First-principles data

Calculations on the reaction Hacac → acac* + H* (by O-H scission; Hacac = acetylacetone (enol)) on clean (111) surface of copper (0.88 nm² surface unit cell) with r2SCAN+rVV10 yield a Bader charge of the reacting O atom at the transition state of -1.14 e and a Bader charge of the reacting H atom at the transition state of 0.11 e. Calculations on the complex formed by a silicon-on-nitrogen antisite and oxygen in an interstitial position in beta-Si3N4 in P63/m (charge 0, spin 1/2, on the N site with 3 Si at a mean 1.74 Å, about C1 symmetry, nucleus: Si with 1 O at 1.65 Å and 3 N at 1.70 to 1.81 Å, 2.64 Å from the atom with the most spin) with DFT-HSE06 (remark: this charge is never the stable one; the isotropic part lacks core polarization) yield a principal ²⁹Si hyperfine value (smallest in size) of 0.35 MHz, a principal ²⁹Si hyperfine value (middle in size) of 7.93 MHz and a principal ²⁹Si hyperfine value (largest in size) of 8.43 MHz. Calculations on polar o-phase HfO2 (Pca2_1) doped with Y on 6.25% of cation sites, with 1.56% of the O sites vacant for charge compensation and a further 3.12% vacant uncompensated (zero stress, one Hf30Y2O61 SQS supercell, coherent switching, oxygen moving across the cation planes, Pbcm pathway) with DFT-r2SCAN (remark: the same calculation in r2SCAN+rVV10 missed its lab check; an electronic state is unsure; real films switch at far lower fields) yield an intrinsic coercive field from the path's steepest slope (forward) of 19.3 MV/cm and an intrinsic coercive field from the path's steepest slope (backward) of 17.8 MV/cm. Calculations on one NH3 molecule in a-SiO2 after densification (min.-energy site, 1 cell, d(center–nearest atom) = 2.12 Å in pristine glass, min. contact d(N···Si) = 1.92 Å) with rev-vdW-DF2 on r2SCAN+rVV10 geometries (remark: not checked against measurements; the glass is a bond-switching model) yield a solution energy (from the free gas, negative if bound) of -0.46 eV. With r2SCAN ΔSCF on r2SCAN+rVV10 geometries, we obtain for an N atom (bonded to N and O) of intact adsorbed N2O on bare monoclinic-phase HfO2 (-111) substrate (coverage 0.76 × 10¹⁴ cm⁻²) (remark: not checked against measurements; less sure, as electrons probably drifted into a level that the hole pulls down) a core-level N 1s binding-energy shift (relative to N bonded to N and O in gaseous N2O) of -1.52 eV and a final-state (screening) part of the N 1s shift (relative to N bonded to N and O in gaseous N2O) of -2.32 eV. With harmonic transition-state theory on optB88-vdW//rev-vdW-DF2, we obtain for hydrogen transfer from adsorbed CH3C to the Si-terminated (10-11) surface of hexagonal MoSi2 to form adsorbed CH2C (remark: the same calculation in rev-vdW-DF2 missed its lab check on barriers) a log10 of the forward rate constant in s⁻¹ (200 °C) of 9.4, a log10 of the forward rate constant in s⁻¹ (300 °C) of 9.9, a log10 of the forward rate constant in s⁻¹ (400 °C) of 10.3 and a log10 of the backward rate constant in s⁻¹ (300 °C, per site at unit coverages) of 8.0. Calculations on NO/Mo(111) (1.2 nm² surface supercell) with r2SCAN+rVV10//rev-vdW-DF2 (remark: the surface itself rearranges; at best metastable in rev-vdW-DF2) yield a mean adsorption energy per adsorbate (negative if bound) (11.6 per nm²) of -3.02 eV and a mean adsorption energy per adsorbate (negative if bound) (15.0 per nm²) of -2.72 eV. Calculations on the aqueous species C4H7NO4 (singlet, protonated at amine N and carboxyl O; ligand, in any protonation state: iminodiacetate) with B3LYP-D4/C-PCM with no outer waters yield a O-H bond length of the most positive H of 0.977 Å and a zero-point energy of 326.2 kJ/mol. With HSE06 on r2SCAN geometries, we obtain for an O atom (neighbours Ga at 1.86 Å (which has 4 O), Ga at 1.86 Å (3 O), In at 2.18 Å (6 O); 5.42 Å from the defect) at an O vacancy holding one H (charge 0; as H on metal; the missing O was bonded to 2 In and 2 Zn; nearest metals Zn at 1.9 Å, In at 2.1 Å, In at 2.3 Å, Zn at 2.4 Å and Ga at 2.7 Å) in amorphous mixed oxide of indium, gallium and zinc in the atomic proportions 2:1:2 (remark: a learned potential made the glass; it may ionize in a larger cell; this form is never the stable one in HSE06) a net s spin on the atom (in its PAW sphere) of 0.007 electrons and a net p spin on the atom (in its PAW sphere) of 0.057 electrons. Calculations on gaseous MoO(acac)⁻ (singlet, anion of: (acetylacetonato)oxomolybdenum) with ωB97X-D3(BJ) yield a shortest Mo-O distance (center to ligand) of 1.688 Å, a longest Mo-O distance (center to ligand) of 1.950 Å, a smallest O-Mo-O angle of 98 degrees and a largest O-Mo-O angle of 131 degrees. With DFT-r2SCAN, we obtain for an In atom (bonded to 6 O; 3.89 Å from the defect) at an O vacancy holding two H (charge 0; as two H on metals; the missing O was bonded to 3 In; nearest metals In at 1.7 Å, In at 2.3 Å, In at 2.3 Å, In at 3.1 Å and In at 3.6 Å) in amorphous mixed oxide of indium, gallium and zinc in the atomic proportions 10:1:1 (remark: not checked against measurements; a learned potential made the glass; with the core hole its sign may differ) an initial-state In 1s binding-energy shift (relative to its element's mean in the defect-free film) of -0.04 eV and an initial-state In 1s binding-energy shift (relative to the same atom without the defect) of -0.02 eV. With rev-vdW-DF2, we obtain for the band of the rock of SiH3 bonded to Si (2 modes per cell) at the reacting site after the step Si2H6(g) → Si2H5* + H* (at two bonded surface atoms (bare Ge and bare Ge)) on otherwise H-passivated (110) surface of Si (1.3 nm² supercell) (remark: not checked against measurements; the product may have lower forms) an infrared intensity (per cell, field normal to the surface) of 9.3 km/mol. Calculations on antimony incorporated on the carbon sublattice in 4H-SiC (4H, hexagonal carbon site, +1 charge state, electron-phonon scattering neglected, isotropic average) with PBEsol (partly with r2SCAN force constants) + T-matrix and Boltzmann transport (remark: the same calculation in r2SCAN missed its lab check on dopants that give free carriers; the defect's scattering is probably a little low; from a small supercell, whose images affect the defect strongly) yield a lattice thermal conductivity at 300 K (1e17 defects/cm³) of 418 W/(m K), a lattice thermal conductivity at 300 K (1e18 defects/cm³) of 380 W/(m K), a lattice thermal conductivity at 300 K (1e19 defects/cm³) of 286 W/(m K) and a lattice thermal conductivity at 300 K (1e20 defects/cm³) of 138 W/(m K). With LAK + Boltzmann transport, we obtain for P-3m1 Pt2Al3(01-12) with 8.0 O atoms per nm², deposited at random and annealed (sample-averaged (N = 2), 151 Å² surface area per cell) (remark: the same calculation in r2SCAN missed its lab check on pure metals) a diffuseness 1 - p of electron scattering (share of drift momentum lost, 0 if specular) of 0.863, an added resistivity times thickness per surface of a thick film (averaged over current directions) of 25.15 μΩ cm nm, an added resistivity times thickness per surface of a thick film (current along [2-1-10]) of 20.07 μΩ cm nm and an added resistivity times thickness per surface of a thick film (current along [01-1-1]) of 30.23 μΩ cm nm. Calculations on the gas-phase protolysis Ir(MeCp)(chd) + N2H4 → Ir(NH2NH)(chd) + MeCpH (MeCpH: 1-methylcyclopentadiene, chd: 1,3-cyclohexadiene) with ωB97X-D3(BJ) yield a reaction entropy at 298 K and 1 bar of 24.0 J/(mol K) and a zero-point contribution to the reaction enthalpy of -3.5 kJ/mol. With r2SCAN ΔSCF, we obtain for C on N's site next to a vacancy of N in BN in F-43m (charge +2, atom: B with 1 C at 1.48 Å and 2 N at 1.49 Å, 1.5 Å from the defect) (remark: such values missed their lab check, which had only other elements) a core-level B 1s binding-energy shift (relative to the perfect crystal) of 0.18 eV, an initial-state part of the B 1s shift (relative to the perfect crystal) of 0.52 eV and a final-state (screening) part of the B 1s shift (relative to the perfect crystal) of -0.34 eV.